Calculated properties

Compound  System  Functional  Remark  a-axis lattice constant [Å]  c [Å]
planar-constrained hexagonal h-GaN with 33.3% of the cations replaced by La  fully relaxed, single Ga32La16N48 SQS  r2SCAN+rVV10  not checked against measurements  3.580  5.343